solid In(C12H22N3)(Me)2 (C12H22N3 has SMILES CN(C)Cc1ccc(CNC(C)(C)C)[n-]1) (molecular solid, P21/c, 4 f.u. per primitive cell, assumed isostructural with the aluminum analogue) was studied in rev-vdW-DF2 (remark: the real compound may be bridged, and far less volatile), where its mean In–N bond distance equals 2.341 Å, its mean In–C bond distance equals 2.181 Å, its shortest non-bonded C...H distance between molecules equals 2.25 Å, its minimum intermolecular H–H distance equals 2.15 Å, its shortest non-bonded N...C distance between molecules equals 3.27 Å and its shortest non-bonded In...C distance between molecules equals 4.20 Å.
wurtzite Al0.67Sc0.33N with Mg on 6.25% of the cation sites and compensating vacancies on 2.08% of the N sites (stress-free, one quasi-random Al29Sc16Mg3N47 cell) was studied in HSE06 (remark: the same calculation in r2SCAN+rVV10 missed its lab check), where its electronic dielectric constant in the basal plane equals 4.77 and its electronic dielectric constant along [0001] equals 5.02.